| Formula | Space group | Method | Remark | Result |
|---|---|---|---|---|
| Ba<sub>3</sub>Cu<sub>2</sub>Ge<sub>4</sub> | C2/m | DFT-r2SCAN | metallic, and in good metals electrons carry most of the heat | B/G 1.64; longitudinal sound velocity v<sub>L</sub> 3.99 km/s; transverse sound velocity 2.31 km/s; average sound speed v<sub>avg</sub> 2.56 km/s; θ<sub>Debye</sub> 256 K; minimum lattice thermal conductivity 0.54 W/mK |
| MgSnP2O7 | P-1 | DFT-r2SCAN | - | hole effective mass at 16° from [110] 3.0 m_0; hole effective mass at 9° from [1−11] 9.6 m_0; hole effective mass at 16° from [1−1−1] 21 m_0 |
| Ba<sub>3</sub>Ag<sub>3</sub>In | Cmcm | DFT-r2SCAN | - | shear modulus 10.8 GPa; modulus of elasticity in tension 29.0 GPa; ν 0.34; theoretical density 6.11 g/cm³; bulk modulus (K) 30.0 GPa; universal elastic anisotropy index 0.49 |
| Y<sub>5</sub>Ru<sub>4</sub>Ag | P4/mmm | DFT-r2SCAN | - | real dielectric function ε<sub>1</sub>(633 nm) -1.1; optical dielectric constant (imaginary part, 633 nm) 12 |
| C<sub>16</sub>H<sub>10</sub>O<sub>10</sub>Zn<sub>2</sub> | P-1 | GW (G0W0@r2SCAN) | - | computed E<sub>g</sub> 4.6 eV |
| YPd<sub>2</sub>Si | Pnma | DFT-r2SCAN | - | absorptive part of the interband relative permittivity at 3 eV 11; absorptive part of the interband relative permittivity at 5 eV 7.3 |
| C<sub>12</sub>H<sub>12</sub>Cu<sub>2</sub>N<sub>8</sub> | P2<sub>1</sub>/c | DFT-HSE06 | - | computed E<sub>g</sub> 3.0 eV |
| Ag<sub>5</sub>Au<sub>3</sub>S<sub>4</sub> | P1 | DFT-r2SCAN | - | stiffness matrix element C<sub>44</sub> 11.7 GPa; stiffness matrix element C<sub>55</sub> 6.1 GPa; stiffness matrix element C<sub>66</sub> 6.9 GPa; stiffness matrix element C<sub>14</sub> 0.7 GPa; stiffness matrix element C<sub>15</sub> 2.3 GPa; stiffness matrix element C<sub>16</sub> -2.8 GPa |
| Ba<sub>2</sub>Pt<sub>4</sub>ZnAs<sub>3</sub> | P-4m2 | DFT-r2SCAN | - | D(E<sub>F</sub>) with spin-orbit interaction 0.47 per eV per atom |
| Co5NiPt2 | Pbam | DFT-r2SCAN | - | free-carrier plasma frequency 5.71 eV; Fermi velocity v<sub>F</sub> (rms) 4.22 ×10⁵ m/s; ρλ 9.34 ×10⁻¹⁶ Ω m²; minimum plasma frequency 5.69 eV; maximum plasma energy ħω_p 5.73 eV; product of bulk resistivity and mean free path (ρ<sub>0λ</sub>) along the optimal axis 9.00 ×10⁻¹⁶ Ω m² |
| LiRuAs | P4/nmm | DFT-r2SCAN | - | ΔH<sub>f</sub> -0.6 eV per atom |
| Ag<sub>6</sub>CrF<sub>12</sub> | R-3 | DFT-r2SCAN | - | computed band gap in the semiconducting spin channel 2.68 eV |
| Pd<sub>3</sub>CuTe | P2<sub>1</sub>/m | DFT-r2SCAN | - | energy width ΔE of the hyperbolic window 0.00 eV; mean imaginary dielectric constant ε₂ due to interband transitions at wavelengths of 800 to 2500 nm 40 |
| CaNiCuSi | R3m | DFT-r2SCAN | - | EFG tensor eigenvalue V<sub>zz</sub> for Ca -3.41 ×10²¹ V/m²; Ca-site field-gradient asymmetry parameter 0.00; Ca quadrupolar coupling magnitude 3.37 MHz; highest NQR transition frequency for Ca 0.722 MHz; EFG tensor eigenvalue V<sub>zz</sub> for Ni 4.09 ×10²¹ V/m²; Ni-site field-gradient asymmetry parameter 0.00 |
| LaCrSnO6 | P-31c | r2SCAN+U | - | E_above_hull 171 meV per atom; theoretical density 5.61 g/cm³; DFT+SOC formation energy -2.342 eV per atom |
| Mg<sub>6</sub>AlO<sub>8</sub> | Fm-3m | DFT-r2SCAN | - | Curie point 73 K; molecular-field ordering temperature 100 K; Weiss constant θ 99 K; magnon bandwidth W 661 meV |